linear response in r²SCAN gives Nb12SnGeSb2 [#202] an electron-phonon coupling parameter λ_el-ph of 1.33.